Calculated properties

Calculations on the bimolecular gas-phase exchange MoO<sub>2</sub>I<sub>2</sub> + Si<sub>2</sub>H<sub>6</sub> → MoH(O)<sub>2</sub>I + SiH<sub>3</sub>SiH<sub>2</sub>I with PBE0-D3(BJ)//ωB97X-D3(BJ) (remark: not checked against measurements) yield an activation enthalpy at 298 K relative to the separated reactants on the singlet surface of 97.6 kJ/mol. Calculations on the gas-phase reaction between RuO<sub>4</sub> and SiH<sub>4</sub> yielding the addition product RuO<sub>2</sub>(SiH<sub>3</sub>O)(OH) with ωB97M-V//ωB97X-D3(BJ) (remark: not checked against measurements) yield an activation enthalpy at 298 K relative to the separated reactants on the singlet surface of 32.2 kJ/mol.